Simulation summary

Compound, Space group, Functional, Remark, Result
AgTiZr, I4mm, EAM (force field), -, shear modulus (Hill average) 28.18 GPa; Young's modulus (Hill average) 77.44 GPa; elastic constant C11 153.1 GPa; elastic constant C12 67.83 GPa; elastic constant C13 96.25 GPa; elastic constant C33 104.7 GPa
Ag8In2Mg, C2/m, PET-OMat-S (machine-learned potential), -, shear modulus (Hill average) 19.08 GPa; Young's modulus (Hill average) 52.65 GPa; Poisson's ratio (Hill average) 0.380; longitudinal speed of sound in a polycrystal 3.313 km/s; transverse speed of sound in a polycrystal 1.460 km/s; elastic Debye temperature 184.4 K
PdPtAg2O4, P2/m, PBEsol, -, shear modulus (Hill average) 35.40 GPa; Young's modulus (Hill average) 97.94 GPa; highest zone-centre vibration of the computed cell 633.2 cm⁻¹; energy of mixing from PdAgO2 and PtAgO2 in the P2/m structure 12.63 meV/atom; Poisson's ratio (Hill average) 0.384; longitudinal speed of sound in a polycrystal 4.515 km/s
Ga2N7Sc5, C2/m, MACE-MPA-0 (machine-learned potential), -, shear modulus (Hill average) 122.9 GPa; Young's modulus (Hill average) 304.6 GPa; Poisson's ratio (Hill average) 0.239; longitudinal speed of sound in a polycrystal 8.487 km/s; transverse speed of sound in a polycrystal 4.971 km/s; elastic Debye temperature 737.3 K
Al8AsN4P3, Cm, SevenNet-l3i5 (machine-learned potential), -, shear modulus (Hill average) 40.55 GPa; Young's modulus (Hill average) 106.7 GPa; highest zone-centre vibration of the computed cell 589.5 cm⁻¹; energy of mixing from Al2NP and Al2NAs in the Pmn21 structure -0.516 meV/atom; Poisson's ratio (Hill average) 0.316; Vickers hardness (empirical estimate) 6.124 GPa
ScNiPt4, Cmmm, MACE-MPA-0 (machine-learned potential), -, shear modulus (Hill average) 56.67 GPa; Young's modulus (Hill average) 154.0 GPa; highest zone-centre vibration of the computed cell 269.5 cm⁻¹; Poisson's ratio (Hill average) 0.359; longitudinal speed of sound in a polycrystal 4.203 km/s; transverse speed of sound in a polycrystal 1.974 km/s
Ti2Pt6Cu3Ag, Cm, EAM (force field), doubtful: it relaxed to a cell whose proportions differ from the given one's by over 8%, shear modulus (Hill average) 60.28 GPa; Young's modulus (Hill average) 164.9 GPa; highest zone-centre vibration of the computed cell 268.9 cm⁻¹; energy of mixing from TiPt3Ag2 and TiPt3Cu2 in the Cmmm structure 12.64 meV/atom; Poisson's ratio (Hill average) 0.368; longitudinal speed of sound in a polycrystal 4.367 km/s
SrMg2Zn2In2, R-3m, PET-MAD-S 1.6 (machine-learned potential), -, shear modulus (Hill average) 35.07 GPa; Young's modulus (Hill average) 83.41 GPa; elastic constant C11 107.9 GPa; elastic constant C12 27.51 GPa; elastic constant C13 15.52 GPa; elastic constant C33 77.40 GPa
Co7Pd4Ni5, Pmm2, EAM (force field), -, shear modulus (Hill average) 52.66 GPa; Young's modulus (Hill average) 142.5 GPa; Poisson's ratio (Hill average) 0.353
BaGa2Ge2, Cmcm, PET-MAD-S 1.6 (machine-learned potential), -, shear modulus (Hill average) 31.02 GPa; Young's modulus (Hill average) 77.59 GPa; Poisson's ratio (Hill average) 0.251; longitudinal speed of sound in a polycrystal 4.006 km/s; transverse speed of sound in a polycrystal 2.311 km/s; elastic Debye temperature 264.3 K
BiCsSSe, R3m, MACE-MPA-0 (machine-learned potential), -, shear modulus (Hill average) 16.98 GPa; Young's modulus (Hill average) 43.42 GPa; elastic constant C11 54.94 GPa; elastic constant C12 17.15 GPa; elastic constant C13 22.44 GPa; elastic constant C33 61.38 GPa
Ti3Rh3Pt3Cu2Pd, P-1, PET-OMat-S (machine-learned potential), -, shear modulus (Hill average) 99.39 GPa; Young's modulus (Hill average) 257.0 GPa; highest zone-centre vibration of the computed cell 241.6 cm⁻¹; energy of mixing from TiRhPtPd and TiRhPtCu in the Pmmm structure -2.130 meV/atom; Poisson's ratio (Hill average) 0.293; longitudinal speed of sound in a polycrystal 5.267 km/s